{"formula": "SnMoS2Se2", "case": "freestanding sheet", "xc": "HSE03", "vacuum work function [eV]": 5.88}
{"formula": "ZrSeTe", "case": "freestanding sheet, on the lattice of TiSeTe", "xc": "PBE", "remark": "doubtful", "vacuum work function [eV]": 4.71}